{"compound": "amorphous In-Ga-Zn oxide (In:Ga:Zn = 4:1:1)", "system": "O atom (bonded to 3 In and 1 Ga; 2.73 Å from the defect) at an O vacancy holding one H (charge -1; as H on metal; the missing O was bonded to 2 In, 1 Ga and 1 Zn; nearest metals Zn at 2.0 Å, In at 2.2 Å, In at 2.3 Å, Ga at 2.5 Å and Ga at 3.3 Å)", "method": "LAK on r2SCAN geometries", "remark": "such values missed their lab check; a learned potential made the glass; it may ionize in a larger cell; metals trap two of the electrons, and in HSE06 such forms are almost never as stable as charge +1", "¹⁷O QCC (C_Q) [MHz]": 2.41}
{"compound": "amorphous mixed oxide of indium, gallium and zinc in the atomic proportions 1:2:1", "system": "O atom (bonded to 2 Ga at 1.81 to 1.86 Å), undefected host, quenched structure no. 8", "method": "r2SCAN with semicore states", "remark": "such values missed their lab check; a learned potential made the glass", "¹⁷O QCC (C_Q) [MHz]": 4.81}
{"compound": "amorphous mixed oxide of indium, gallium and zinc in the atomic proportions 3:2:1", "system": "O atom (bonded to 2 In and 1 Ga; 2.35 Å from the defect) at interstitial H (charge -1; as a hydroxyl; nearest metals Ga at 2.4 Å, Ga at 2.5 Å, In at 2.6 Å, In at 2.9 Å and Ga at 3.3 Å)", "method": "LAK on r2SCAN geometries", "remark": "such values missed their lab check; a learned potential made the glass; metals trap two of the electrons, and in HSE06 such forms are almost never as stable as charge +1", "¹⁷O QCC (C_Q) [MHz]": -4.25}
{"compound": "non-crystalline In-Zn oxide of metal composition In:Zn = 1:2", "system": "O atom (bonded to 1 In and 3 Zn; 3.06 Å from the defect) at an O vacancy holding one H (charge -1; as H on metal; the missing O was bonded to 4 Zn; nearest metals Zn at 1.7 Å, Zn at 1.8 Å, Zn at 2.3 Å, Zn at 3.2 Å and Zn at 3.4 Å)", "method": "HSE06 on r2SCAN geometries", "remark": "such values missed their lab check; a learned potential made the glass; it may ionize in a larger cell; metals trap two of the electrons, and in HSE06 such forms are almost never as stable as charge +1; includes a lasting rearrangement of the glass", "¹⁷O QCC (C_Q) [MHz]": 2.55}
{"compound": "amorphous In-Zn oxide (In:Zn = 2:1)", "system": "O atom (bonded to 3 In; 2.76 Å from the defect) at interstitial H (charge -1; as H on metal; nearest metals Zn at 1.7 Å, In at 2.1 Å, In at 3.0 Å, Zn at 3.3 Å and In at 3.9 Å)", "method": "LAK on r2SCAN geometries", "remark": "such values missed their lab check; a learned potential made the glass; usually not the lowest form at this charge", "¹⁷O QCC (C_Q) [MHz]": 4.76}
{"compound": "amorphous mixed oxide of indium, gallium and zinc in the atomic proportions 1:3:2", "system": "O atom (bonded to 3 Ga; 3.36 Å from the defect) at an O vacancy (charge +2; the missing O was bonded to 2 Ga; nearest metals Ga at 1.6 Å, Ga at 2.7 Å, Zn at 2.8 Å, Ga at 3.1 Å and In at 3.5 Å)", "method": "DFT-r2SCAN", "remark": "such values missed their lab check; a learned potential made the glass; includes a lasting rearrangement of the glass", "¹⁷O QCC (C_Q) [MHz]": 6.50, "EFG tensor asymmetry": 0.41}
{"compound": "non-crystalline In-Ga oxide of metal composition In:Ga = 1:1", "system": "O atom (bonded to 2 In and 2 Ga at 1.85 to 2.50 Å), undefected host, quenched structure no. 5", "method": "LAK on r2SCAN geometries", "remark": "such values missed their lab check; a learned potential made the glass", "¹⁷O QCC (C_Q) [MHz]": 3.39}
{"compound": "amorphous In-Ga-Zn oxide (In:Ga:Zn = 2:3:1)", "system": "O atom (bonded to 1 In and 2 Ga; to 2 In and 1 Ga without the defect; 3.81 Å from the defect) at an O vacancy (charge +2; the missing O was bonded to 1 In, 2 Ga and 1 Zn; nearest metals Zn at 2.2 Å, Ga at 2.3 Å, Ga at 2.3 Å, In at 2.5 Å and Ga at 3.3 Å)", "method": "DFT-r2SCAN", "remark": "such values missed their lab check; a learned potential made the glass; includes a lasting rearrangement of the glass", "¹⁷O QCC (C_Q) [MHz]": -2.88, "EFG tensor asymmetry": 0.44}
{"compound": "non-crystalline Ga-Zn oxide of metal composition Ga:Zn = 2:1", "system": "O atom (bonded to 3 Ga; 2.62 Å from the defect) at an O vacancy holding one H (charge -1; as H on metal; the missing O was bonded to 2 Ga and 1 Zn; nearest metals Zn at 1.8 Å, Ga at 1.8 Å, Ga at 2.4 Å, Ga at 3.0 Å and Ga at 3.2 Å)", "method": "HSE06 on r2SCAN geometries", "remark": "such values missed their lab check; a learned potential made the glass; it may ionize in a larger cell; metals trap two of the electrons", "¹⁷O QCC (C_Q) [MHz]": 5.49}
{"compound": "non-crystalline In-Ga oxide of metal composition In:Ga = 2:1", "system": "O atom (bonded to 3 In and 1 Ga; 3.18 Å from the defect) at an O vacancy (charge +2; the missing O was bonded to 4 In; nearest metals In at 2.2 Å, In at 2.4 Å, In at 2.6 Å, In at 2.7 Å and In at 3.5 Å)", "method": "HSE06 on r2SCAN geometries", "remark": "such values missed their lab check; a learned potential made the glass", "¹⁷O QCC (C_Q) [MHz]": -2.59}
{"compound": "non-crystalline Ga-Zn oxide of metal composition Ga:Zn = 1:5", "system": "O atom (bonded to 1 Ga and 2 Zn; to 1 Ga and 3 Zn without the defect; 3.04 Å from the defect) at interstitial H (charge +1; as a hydroxyl; nearest metals Zn at 2.5 Å, Zn at 2.6 Å, Zn at 2.6 Å, Zn at 2.7 Å and Zn at 2.7 Å)", "method": "HSE06 on r2SCAN geometries", "remark": "such values missed their lab check; a learned potential made the glass; includes a lasting rearrangement of the glass", "¹⁷O QCC (C_Q) [MHz]": 4.93}
{"compound": "amorphous mixed oxide of indium, gallium and zinc in the atomic proportions 1:1:2", "system": "O atom (bonded to 1 In, 1 Ga and 1 Zn; 2.83 Å from the defect) at interstitial H (charge -1; as a hydroxyl; nearest metals Ga at 2.3 Å, Zn at 2.4 Å, In at 3.0 Å, Ga at 3.1 Å and In at 3.1 Å)", "method": "LAK on r2SCAN geometries", "remark": "such values missed their lab check; a learned potential made the glass; it may ionize in a larger cell; metals trap two of the electrons, and in HSE06 such forms are almost never as stable as charge +1", "¹⁷O QCC (C_Q) [MHz]": 4.96}
{"compound": "am-Ga2O3", "system": "O atom (bonded to 3 Ga at 1.91 to 1.98 Å), undefected host, quenched structure no. 6", "method": "LAK on r2SCAN geometries", "remark": "such values missed their lab check; a learned potential made the glass", "¹⁷O QCC (C_Q) [MHz]": 3.55}
{"compound": "amorphous mixed oxide of indium, gallium and zinc in the atomic proportions 1:1:4", "system": "O atom (bonded to 1 In and 4 Zn; 3.12 Å from the defect) at an O vacancy with one H 3.8 Å away (charge -1; as H on metal; the missing O was bonded to 1 In, 1 Ga and 2 Zn; the metals nearest to the vacant site are Zn at 1.6 Å, In at 1.6 Å, Zn at 2.1 Å, Zn at 2.4 Å and Ga at 2.9 Å)", "method": "HSE06 on r2SCAN geometries", "remark": "such values missed their lab check; a learned potential made the glass; it may ionize in a larger cell; metals trap two of the electrons, and in HSE06 such forms are almost never as stable as charge +1", "¹⁷O QCC (C_Q) [MHz]": -2.52}
{"compound": "amorphous In-Ga oxide (In:Ga = 1:2)", "system": "O atom (bonded to 2 In and 1 Ga; 3.86 Å from the defect) at interstitial H (charge +1; as a hydroxyl; nearest metals Ga at 2.4 Å, Ga at 2.5 Å, In at 2.6 Å, Ga at 2.9 Å and In at 3.3 Å)", "method": "DFT-r2SCAN", "remark": "such values missed their lab check; a learned potential made the glass; includes a lasting rearrangement of the glass", "¹⁷O QCC (C_Q) [MHz]": -4.77, "EFG tensor asymmetry": 0.59}
{"compound": "non-crystalline Ga-Zn oxide of metal composition Ga:Zn = 1:1", "system": "O atom (bonded to 3 Ga and 1 Zn; to 3 Ga without the defect; 2.64 Å from the defect) at an O vacancy holding two H (charge +2; as one H on metal and a hydroxyl; the missing O was bonded to 2 Ga and 1 Zn; nearest metals Zn at 1.7 Å, Ga at 1.8 Å, Ga at 3.0 Å, Ga at 3.1 Å and Ga at 3.6 Å)", "method": "LAK on r2SCAN geometries", "remark": "such values missed their lab check; a learned potential made the glass; includes a lasting rearrangement of the glass", "¹⁷O QCC (C_Q) [MHz]": 2.71}